DFT results

crystal, symmetry, system, theory, remark, ¹⁷O A_iso [MHz], anisotropic part b of the ¹⁷O hyperfine interaction (A∥ = a_iso + 2b) [MHz], ¹⁷O quadrupole coupling constant [MHz], EFG asymmetry parameter η, net spin within the atom's Voronoi cell [electrons], integrated s spin density inside the atomic PAW sphere [electrons]
o-hafnium dioxide, Pca2_1, "(Sr_Hf + Sr_Hf) complex, charge -1, spin 1/2, about C1 symmetry, nucleus: O with 1 O at 2.06 Å, 2 Hf at 2.09 to 2.10 Å and 1 Sr at 2.33 Å, with the most spin", DFT-HSE06, the electron may be partly the host's own, -57.9, -98.2, -10.1, 0.35, 0.605, 0.011